Calculated properties

Sn₂Ge₂SeSTe₂ in P4mm, No. 99, 2:2 superlattice; PBEsol; formation energy: -0.24 eV per atom
CsSnBrICl in P4/mmm, 2 + 2 superlattice; LAK (remark: doubtful: it includes the strain energy of another functional's geometry); formation energy: -1.39 eV per atom
TiZrN₂ in C2/m, No. 12; MACE-MPA-0 (machine-learned potential); formation energy: -1.70 eV per atom
Co₂Ir₂PtRu in Pm, No. 6, 1:1 superlattice; SevenNet-l3i5 (machine-learned potential); formation energy: 0.03 eV per atom
Ag₄ThLa in P6/mmm, No. 191, 1:1 superlattice; r2SCAN+D3(BJ); formation energy: -0.19 eV per atom
NbTaSi₂C₄ in P3m1, No. 156, 1:1 superlattice; WC (remark: doubtful: it includes the strain energy of another functional's geometry); formation energy: 0.08 eV per atom
ZnCd₃S₂TeSe in Pm, No. 6, 3:3 superlattice; PBE; formation energy: -0.55 eV per atom
Au3CuSb4 in P2/m; PBE; formation energy: -0.03 eV per atom
Na₂Cs₂TeS in P4mm, No. 99, 1:1 superlattice; rSCAN; formation energy: -1.20 eV per atom
NiPtCoFe in P4/mmm, No. 123; PET-OMat-S (machine-learned potential); formation energy: -0.11 eV per atom
Ga₄AsPSb₂ in P4̄m2, No. 115, 1:1 superlattice; PBE+D3(BJ); formation energy: -0.18 eV per atom
ZrHfPb₂O₆ in P4mm, No. 99, 1:1 superlattice; PBEsol; formation energy: -2.61 eV per atom
Tl₂PbGeTe₂, 2D form; LDA (remark: doubtful: it includes the strain energy of another functional's geometry); formation energy: 0.13 eV per atom
Pd₂LaGe₂ in I4/mmm, No. 139; PBEsol (remark: doubtful: it includes the strain energy of another functional's geometry); formation energy: -0.87 eV per atom
VMoTe₂Se₂ in P3m1, No. 156; rev-vdW-DF2; formation energy: -0.48 eV per atom
SnIn₅AgCu in P4mm, No. 99, 2:2 superlattice; r2SCAN; formation energy: 0.06 eV per atom